Simulation summary

crystal & symmetry & method & remark & result \\
\hline
BaAg$_{2}$SnS$_{2}$Se$_{2}$ & #5 & r2SCAN & - & hole mass (harmonic mean over directions) 0.420 m_e \\
InAsO$_{4}$ & #20 & PBEsol & doubtful: it relaxed to a cell whose proportions differ from the given one's by over 8% & hole mass (harmonic mean over directions) 4.497 m_e; shear modulus (Hill average) 10.32 GPa; Young's modulus (Hill average) 24.79 GPa; highest zone-centre vibration of the computed cell 863.8 cm⁻¹; Poisson's ratio (Hill average) 0.201; longitudinal speed of sound in a polycrystal 2.434 km/s \\
AlBPSb & #156 & r2SCAN & - & hole mass (harmonic mean over directions) 0.265 m_e \\
FrTlInCl$_{3}$ & #65 & TASK & - & hole mass (harmonic mean over directions) 0.885 m_e \\
Sr2AlO3H & I4mm & PBEsol & - & hole mass (harmonic mean over directions) 1.228 m_e; shear modulus (Hill average) 65.24 GPa; Young's modulus (Hill average) 161.9 GPa; elastic constant C11 201.3 GPa; elastic constant C12 81.78 GPa \\
BeHg2Zn2Te5 & R3m & r2SCAN & - & hole mass (harmonic mean over directions) 0.172 m_e \\
RbNaS & P-6m2 & LDA & - & hole mass (harmonic mean over directions) 0.680 m_e \\
BaAg$_{2}$SiSe$_{4}$ & #121 & MS-B86bl & - & hole mass (harmonic mean over directions) 0.451 m_e \\
Al$_{3}$P$_{2}$N & #115 & HSE06 & doubtful & hole mass (harmonic mean over directions) 0.540 m_e \\
CuInSnS$_{4}$ & #82 & PBEsol & doubtful: two programs disagree under PBEsol & hole mass (harmonic mean over directions) 0.315 m_e \\
ordered Hf$_{0.5}$Ti$_{0.5}$NBr & #10 & LDA & - & hole mass (harmonic mean over directions) 1.274 m_e \\
Fr$_{5}$HBr$_{4}$ & #87 & mBEEF & doubtful & hole mass (harmonic mean over directions) 3.402 m_e \\